DFT results

PtS8Sn3 (#166) | GLLB-SC | me* 0.55 m_0
Ca2FeNbO6 (#123) | LDA | electronic density of states near the Fermi level (within about 0.2 eV) 0.285 states/eV per atom | degree of spin polarisation around EF -59.29 %